compound  space group  method  result
TaNb2Ir3  P4/mmm  r2SCAN meta-GGA  Ta 5d partial density of states at the Fermi level per eV per Ta atom 0.88; Nb 4d partial density of states at the Fermi level per eV per Nb atom 0.91; Ir 5d partial density of states at the Fermi level per eV per Ir atom 0.39
Ta2NbRuPt2  Pmma  r2SCAN meta-GGA  Ta 5d partial density of states at the Fermi level per eV per Ta atom 0.81; Nb 4d partial density of states at the Fermi level per eV per Nb atom 0.80; Ru 4d partial density of states at the Fermi level per eV per Ru atom 0.58; Pt 5d partial density of states at the Fermi level per eV per Pt atom 0.26
La4Au5Zn3  Pm  r2SCAN meta-GGA  La 5d partial density of states at the Fermi level per eV per La atom 1.04; La 4f partial density of states at the Fermi level per eV per La atom 0.15; Au 5d partial density of states at the Fermi level per eV per Au atom 0.052; Zn 3d partial density of states at the Fermi level per eV per Zn atom 0.006
YScRuSi2  I-4m2  r2SCAN meta-GGA  Y 4d partial density of states at the Fermi level per eV per Y atom 0.46; Sc 3d partial density of states at the Fermi level per eV per Sc atom 0.29; Ru 4d partial density of states at the Fermi level per eV per Ru atom 0.63; Si 3p partial density of states at the Fermi level per eV per Si atom 0.20
Mn2GaSe4  Fd-3m  r2SCAN meta-GGA  Mn 3d partial density of states at the Fermi level per eV per Mn atom 0.25; Ga 4s partial density of states at the Fermi level per eV per Ga atom 0.025; Ga 4p partial density of states at the Fermi level per eV per Ga atom 0.018; Se 4p partial density of states at the Fermi level per eV per Se atom 0.36
Mn2Pt9As  P4/mmm  r2SCAN meta-GGA  Mn 3d partial density of states at the Fermi level per eV per Mn atom 0.18; Pt 5d partial density of states at the Fermi level per eV per Pt atom 0.72; As 4s partial density of states at the Fermi level per eV per As atom 0.016; As 4p partial density of states at the Fermi level per eV per As atom 0.22
Yb6Cu16Al7  Fm-3m  r2SCAN meta-GGA  Yb 5d partial density of states at the Fermi level per eV per Yb atom 0.65; Yb 4f partial density of states at the Fermi level per eV per Yb atom 2.96; Cu 3d partial density of states at the Fermi level per eV per Cu atom 0.10; Al 3p partial density of states at the Fermi level per eV per Al atom 0.48
Hf3Mn2Cu  P4/mmm  r2SCAN meta-GGA  Hf 5d partial density of states at the Fermi level per eV per Hf atom 0.75; Mn 3d partial density of states at the Fermi level per eV per Mn atom 0.96; Cu 3d partial density of states at the Fermi level per eV per Cu atom 0.12